compound  space group  system  method  shortest oxygen-ruthenium distance [angstrom]
ruthenium metal  P6_3/mmc  Mn_Ru + O_i defect complex, 96-site supercell, pair separation 3.22 Å, 2 common host neighbors, O coordinated by 4 Ru  r²SCAN  1.87